First-principles data

optB88-vdW//rev-vdW-DF2 run on reaction Mo(CH2CHCHCH2)3(g) + 8 O2(g) → Mo(s) + CH2CHCHCH2(g) + 8 CO2(g) + 6 H2(g) (remark: this method missed its lab check, putting depositions too far uphill) finished: electronic reaction energy = -32.26 eV, reaction free energy with each gas at 1 bar (200 °C) = -36.72 eV, reaction free energy with each gas at 1 bar (300 °C) = -37.47 eV, reaction free energy with each gas at 1 bar (400 °C) = -38.24 eV
r²SCAN+rVV10//rev-vdW-DF2 run on reaction Rh(acac)3(g) + AlI3(g) + 12 H2(g) → RhAl(s) + 15/2 C2H4(g) + 6 H2O(g) + 3 HI(g), acac: acetylacetonate (remark: this method missed its lab check, putting depositions too far uphill) finished: electronic reaction energy = 1.51 eV, reaction free energy with each gas at 1 bar (200 °C) = -0.70 eV, reaction free energy with each gas at 1 bar (300 °C) = -1.40 eV, reaction free energy with each gas at 1 bar (400 °C) = -2.05 eV
r²SCAN+rVV10//rev-vdW-DF2 run on the reaction Ir(MeCp)(chd)(g) + 12 NH3(g) → Ir(s) + 12 HCN(g) + 39/2 H2(g), chd: 1,3-cyclohexadiene (remark: this method missed its lab check, putting depositions too far uphill) finished: electronic reaction energy = 27.83 eV, reaction free energy with each gas at 1 bar (200 °C) = 11.37 eV, reaction free energy with each gas at 1 bar (300 °C) = 8.87 eV, reaction free energy with each gas at 1 bar (400 °C) = 6.33 eV
r²SCAN+rVV10//rev-vdW-DF2 run on the reaction RhCl(PF3)2(g) + O2(g) → Rh(s) + 2 POF3(g) + 1/2 Cl2(g) (remark: this method missed its lab check, putting depositions too far uphill) finished: electronic reaction energy = -4.94 eV, reaction free energy with each gas at 1 bar (200 °C) = -5.03 eV, reaction free energy with each gas at 1 bar (300 °C) = -5.05 eV, reaction free energy with each gas at 1 bar (400 °C) = -5.06 eV
optB88-vdW//rev-vdW-DF2 run on reaction 3 IrCp(CO)2(g) + 10 SiH2I2(g) → Ir3Si5(s) + 3 CpH(g) + 5 SiI4(g) + 6 CO(g) + 17/2 H2(g) (remark: this method missed its lab check, putting depositions too far uphill) finished: electronic reaction energy = -1.86 eV, reaction free energy with each gas at 1 bar (200 °C) = -6.91 eV, reaction free energy with each gas at 1 bar (300 °C) = -7.88 eV, reaction free energy with each gas at 1 bar (400 °C) = -8.84 eV
r²SCAN+rVV10//rev-vdW-DF2 run on the reaction 3 RhCl(PF3)2(g) + 11/6 Si3H8(g) → Rh3Si4(s) + 6 PF3(g) + 3/2 SiCl2(g) + 22/3 H2(g) (remark: this method missed its lab check, putting depositions too far uphill) finished: electronic reaction energy = -5.03 eV, reaction free energy with each gas at 1 bar (200 °C) = -11.33 eV, reaction free energy with each gas at 1 bar (300 °C) = -12.49 eV, reaction free energy with each gas at 1 bar (400 °C) = -13.64 eV
r²SCAN+rVV10//rev-vdW-DF2 run on reaction RuCl4(g) → 1/2 [RuCl4]2(g) (remark: this method missed its lab check, putting depositions too far uphill) finished: electronic reaction energy = -0.63 eV, reaction free energy with each gas at 1 bar (200 °C) = -0.20 eV, reaction free energy with each gas at 1 bar (300 °C) = -0.12 eV, reaction free energy with each gas at 1 bar (400 °C) = -0.04 eV
RPBE//rev-vdW-DF2 run on reaction [NiCl2]2(g) + 8/7 SiH3CH3(g) → Ni2Si(s) + 1/7 SiCl4(g) + 8/7 CH3(g) + 24/7 HCl(g) (remark: this method missed its lab check, putting depositions too far uphill) finished: electronic reaction energy = -0.86 eV, reaction free energy with each gas at 1 bar (200 °C) = -2.26 eV, reaction free energy with each gas at 1 bar (300 °C) = -2.52 eV, reaction free energy with each gas at 1 bar (400 °C) = -2.78 eV
optB88-vdW//rev-vdW-DF2 run on net deposition reaction Ni(PF3)4 (g) + 2 SiH3Cl (g) -> NiSi2 (s) + 4 PF3 (g) + 2 H2 (g) + 2 HCl (g) (remark: this method missed its lab check, putting depositions too far uphill) finished: electronic reaction energy = 2.35 eV, reaction free energy with each gas at 1 bar (200 °C) = -1.22 eV, reaction free energy with each gas at 1 bar (300 °C) = -1.89 eV, reaction free energy with each gas at 1 bar (400 °C) = -2.55 eV
optB88-vdW//rev-vdW-DF2 run on reaction 13/3 AlH3(N(CH3)3)(g) + TiBr4(g) → Al3Ti(s) + 4/3 AlBr3(g) + 13/3 N(CH3)3(g) + 13/2 H2(g) (remark: this method missed its lab check, putting depositions too far uphill) finished: electronic reaction energy = 0.18 eV, reaction free energy with each gas at 1 bar (200 °C) = -3.93 eV, reaction free energy with each gas at 1 bar (300 °C) = -4.73 eV, reaction free energy with each gas at 1 bar (400 °C) = -5.53 eV
optB88-vdW//rev-vdW-DF2 run on the reaction Ru(CH2CHCHCH2)(CO)3(g) + 2 H2(g) → Ru(s) + 3/2 C2H4(g) + 3 CO(g) + CH4(g) (remark: this method missed its lab check, putting depositions too far uphill) finished: electronic reaction energy = 1.45 eV, reaction free energy with each gas at 1 bar (200 °C) = -0.41 eV, reaction free energy with each gas at 1 bar (300 °C) = -0.82 eV, reaction free energy with each gas at 1 bar (400 °C) = -1.21 eV
rev-vdW-DF2 run on the reaction Cu(dmap)2(g) → Cu(s) + 2 CH3N(CH3)CH2C(CH3)O(g) + H2(g), dmap: 1-dimethylamino-2-propoxide (remark: this method missed its lab check, putting depositions too far uphill) finished: electronic reaction energy = 0.31 eV, reaction free energy with each gas at 1 bar (200 °C) = -1.78 eV, reaction free energy with each gas at 1 bar (300 °C) = -2.15 eV, reaction free energy with each gas at 1 bar (400 °C) = -2.52 eV